Computed values

When Sr2NiH4 (I4/mmm) is calculated with SevenNet-l3i5+D3(BJ) (machine-learned potential), the G_VRH is 18.43 GPa, the aggregate Young's modulus Y (VRH) is 46.55 GPa, the C11 is 57.76 GPa, the C12 is 23.36 GPa, the C13 is 23.17 GPa and the C33 is 43.10 GPa.
When SrSnS3 (Pm-3m) (at 12 GPa) is calculated with SevenNet-0 (machine-learned potential), the G_VRH is 39.83 GPa, the aggregate Young's modulus Y (VRH) is 107.3 GPa, the C11 is 227.0 GPa, the C12 is 61.88 GPa, the C44 is 23.28 GPa and the Poisson's ratio (Voigt–Reuss–Hill average) is 0.347.